Calculated properties

TASK predicts that a Ga vacancy near the interface of amorphous SiO2 on amorphous InGaZnO4 (model 2) (distance from interface 1 into the amorphous InGaZnO₄: 2.4 Å) (remark: one site in one model; the defect moves or rebonds away from this site; includes a wider rearrangement of the stack; the same calculation in HSE06 missed its lab check) has an E(+1/-1) − EV, with EV of amorphous InGaZnO₄ of 1.22 eV and an E(-1/-3) − EV, with EV of amorphous InGaZnO₄ of 1.10 eV.

HISS predicts that V_O + H near the interface of a-Al₂O₃ on a-InGaZnO₄ (distance from interface 1 into the amorphous Al₂O₃: 2.0 Å) (remark: one site in one model; one charge is only metastable; the passivant doesn't stay bonded at the defect; includes a wider rearrangement of the stack; its depth differs with its charge; the same calculation in HSE06 missed its lab check) has an E(+3/+2) − EV, with EV of amorphous InGaZnO₄ of 5.41 eV and an E(+3/+1) − EV, with EV of amorphous InGaZnO₄ of 3.89 eV.